First-principles data

* Ba2InIr (space group Cm): r2SCAN+rVV10 bulk interlayer spacing 8.43 Å, shortest interlayer contact 4.82 Å
* AgLaSTe (space group R-3m), (0001) slab, Ag-terminated, with Te beneath, from the bulk band edges: HSE valence band maximum below the vacuum level 5.64 eV
* Ba2MnS3 (space group Pnma), (101) slab, Mn-terminated, with 2 S beneath: r2SCAN+rVV10 vertical relaxation of surface manganese (negative towards the centre of the slab) -0.35 Å
* CdMgO2 (space group R3m), Mg self-interstitial: HSE (remark: further charges may be stable) (2+/+) defect level above the top of the valence band 1.93 eV, (2+/+) defect level below the bottom of the conduction band 0.24 eV, (+/0) defect level above the top of the valence band 2.11 eV, (+/0) defect level below the bottom of the conduction band 0.06 eV